Q: What does one-shot HSE06 on r2SCAN+rVV10 orbitals and geometries give for a free-standing TiO2(101) thin film (rutile, P42/mnm, 6 cation layers) (2×1 lateral supercell (A = 50 Å²), top and bottom surfaces each carrying 2 HF) (remark: not checked against measurements; these methods wrongly put other TiO2 phases below rutile)?
A: The 0 K formation energy E_f relative to bulk rutile (P42/mnm) and HF(g) is -5.7 meV per cation.